Calculations on HfMo₂TiO₈ in P2/m (uniaxial strain ∥ [001]: +1%) with SevenNet-l3i5 (machine-learned potential) yield a volume of 11.9 Å3/atom.